Computed values

crystal & symmetry & system & functional & remark & result \\
\hline
Ca$_3$In$_4$O$_9$ & R32, no. 155 & - & SevenNet-0+D3(BJ) (machine-learned potential) & - & average volume per atom 14.0 A^3/atom \\
Sc2CoAs & Amm2 & - & r2SCAN+rVV10 & - & DOS within ~0.4 eV of E$_F$ 0.679 states/eV per atom \\
AlSc$_2$Y & P4mm, no. 99 & $\mathrm{In_{Al}}$, sublattice concentration 1/8 & r2SCAN+rVV10 & - & substitution energy E$_{sub}$ -0.21 eV \\
Zr3Pt3AlGa2 & Amm2 & - & PET-OMAD-S (machine-learned potential) & - & θ$_D$ from the mean sound velocity 295.0 K \\
Mg6ZnHgSe6Te2 & Cm & - & DFT-LDA & - & average electron effective mass 0.13 m0 \\
Cu$_5$Sc$_6$Zn & Cmmm, no. 65 & - & WC & - & DOS within ~0.4 eV of E$_F$ 0.835 states/eV per atom \\
HfPt2S6 & R-3 & - & vdW-DF-cx & - & calculated largest eigenvalue gap in the neighborhood of the Fermi level 1.209 eV; calculated highest occupied to lowest unoccupied eigenvalue gap 1.209 eV \\
Zr5Zn2Sn & Fmmm & - & OFR2 & - & DOS within ~0.4 eV of E$_F$ 1.323 states/eV per atom \\
C$_8$NbTa$_4$V$_3$ & Pmm2, no. 25 & $\mathrm{B_{C}}$ (site 4 of 6), sublattice concentration 1/16 & GGA-PBEsol & - & substitution energy E$_{sub}$ 0.23 eV \\
IrYZn$_4$ & F$\bar{4}$3m, no. 216 & neutral $\mathrm{Ir_{Y}}$, 24 atoms/cell & B3PW91 & - & calculated highest occupied to lowest unoccupied eigenvalue gap 0.000 eV \\
Be$_2$GeP$_4$Sn & I$\bar{4}$, no. 82 & (100) surface plane, slab thickness = 10.5 Å & GGA-PBEsol & doubtful: the cells may differ in a second way, such as a distortion that only some of them made, so their differences needn't come from the stated change & E$_{vac}$ − E$_{VBM}$ 5.04 eV \\
La$_4$MnOSe$_6$ & P6$_3$mc, no. 186 & $\mathrm{Sb_{Se}}$ (5-fold site), sublattice concentration 1/12 & MS-PBEl & doubtful: it includes the strain energy of another functional's geometry & substitution energy E$_{sub}$ 2.51 eV \\
Ge$_7$SiSn$_6$ & R3m, no. 160 & $\mathrm{Pb_{Sn}}$ (site 3 of 6), doped with 16.7% lead & DFT-LDA & - & calculated highest occupied to lowest unoccupied eigenvalue gap 0.000 eV \\
HgK$_2$Te$_2$ & C2/m, no. 12 & - & HISS & - & calculated E$_g$ 2.69 eV \\
Au$_2$Sn$_3$ & P6$_3$/mmc, no. 194 & - & r²SCAN & - & average volume per atom 24.3 A^3/atom \\
Ni2SiGe & P21 & - & r²SCAN & - & DOS within ~0.4 eV of E$_F$ 0.383 states/eV per atom; NiSi–NiGe mixing energy (P213 endmembers as reference) 24.33 meV per atom \\